Simulation summary

r2SCAN+rVV10 run on B1-phase Al₀.₆₇Sc₀.₃₃N with Hf occupying 6.25% of the cation sites and 2.08% of the cation sites vacant for charge compensation, 0 GPa, Al₂₈Sc₁₆Hf₃N₄₈ quasirandom supercell, single configuration (remark: not checked against measurements) finished: lattice constant a = 4.255 Å
rev-vdW-DF2 run on the reaction Al(N(CH3)2)(CH3)* → Al(CH3)* + N(CH3)2* on Mo(321) (remark: this method missed its lab check) finished: activation barrier from the adsorbed reactant = 0.12 eV
HISS run on H_i in a-In-Ga-O (In:Ga = 1:2), S1 (180-atom structural model) (remark: a learned potential made the glass; the activation energy is too high, to judge by measurements) finished: long-range migration barrier from the deepest site (charge +1) = 1.60 eV
r2SCAN on r2SCAN+rVV10 geometries run on CH₃-terminated amorphous SiO₂ (4.1 Si-CH₃ nm⁻²), reacted tBuCOOH (turned into C6H13O2 (with CH3 from the slab, on Si)), adsorption density 0.69 nm⁻² (remark: one small patch, and a learned potential made the glass; other products may be lower) finished: shift of the vacuum level by the adsorbate (relative to the adsorbate-free surface) = 0.05 eV
HSE06 ΔSCF on r2SCAN+rVV10 geometries run on bare a-InGaZnO₄, N atom (bonded to 2 C and Zr) of intact adsorbed ZrCp(NMe2)3, adsorption density 0.86 nm⁻² (remark: not checked against measurements; one small patch, and a learned potential made the glass; at best metastable, as a reacted form is lower) finished: core-level N 1s binding-energy shift (relative to N bonded to 2 C and Zr in gaseous ZrCp(NMe2)3) = 0.47 eV
DFT-HSE06 run on monoclinic zirconia, gold at the zirconium position (Au(Zr)) (remark: spin-orbit coupling matters here, and is left out; less sure for a partly filled d or f shell; a charge may not be stable; the host's gap may be too narrow) finished: transition level above valence band (-1/-2) = 3.30 eV, transition level below conduction band (-1/-2) = 1.96 eV, transition level above valence band (-2/-3) = 3.39 eV, transition level below conduction band (-2/-3) = 1.88 eV
PW6B95-D3(BJ)//ωB97X-D3(BJ) run on product complex of the gas-phase reaction Al(CH3CH(CH3)O)(CH3)2 + SiCl(OSiH3)3 → Al(CH3)2Cl + Si(OSiH3)3(OCH(CH3)2), singlet; second reactant: a molecular model of a chloride; surface modeled: silica (remark: not checked against measurements) finished: enthalpy at 298 K relative to the separated reactants = -155.6 kJ/mol
B3LYP-D4/C-PCM with 12 explicit outer waters run on [Au(H₂O)₂]⁺(aq), linear structure, 2S + 1 = 1 finished: mean bond length from Au to water = 2.048 Å, mean number of hydrogen bonds donated to the outer waters = 4, mean number of hydrogen bonds accepted from the outer waters = 0.3
r2SCAN+rVV10 run on polar orthorhombic ZrO₂ with Si substituting for 6.25% of the cations, ε = -2% (biaxial), (001) film, Zr₃₀Si₂O₆₄ SQS supercell, uniform P reversal, spacer and polar layers trading places finished: mean travel of the anions relative to the cations = 0.410 Å, effective charge of an anion over its travel = -2.03 e
B3LYP-D4/C-PCM run on second intermediate in the aqueous cleavage of the Si-Ge bond of Si(GeH3)(OH)2-GeH3 (a cluster model of SiGe) by water (helped by H3PO4), 3 further explicit waters, etchant at 1 mol/L, associative path; at this point: with the bond broken and a new group on the center finished: Si-Ge distance (bond to the leaving group) = 4.231 Å
DFT-HSE06 run on β-silicon nitride, chromium at the silicon position (Cr(Si)), charge -1, spin 3/2, about Cs symmetry, nucleus: Si with 4 N at 1.66 to 1.74 Å, 2.97 Å from the atom with the most spin, mean of 2 alike (remark: the isotropic part lacks core polarization) finished: isotropic ²⁹Si hyperfine coupling a = -6.37 MHz, axial ²⁹Si hyperfine coupling b (A∥ = a + 2b) = 0.47 MHz
RPBE on rescaled r2SCAN geometries run on copper [Fm3̄m], (111) cleavage with Pt replacing Cu atoms at the fracture plane, Γ_Pt = 4.52 nm⁻² (1 per 4 primitive 2D cells), cell charge q = 0, cleaved between atomic planes spaced by 2.06 Å (remark: not checked against measurements) finished: change in the rigid work of separation per Pt atom (from the pure crystal's) = -0.03 eV, peak traction (in rigid separation, estimated at r2SCAN's peak opening) = 18.1 GPa, relative change in the peak traction (from the pure crystal's, estimated at r2SCAN's peak opening) = 4.5 %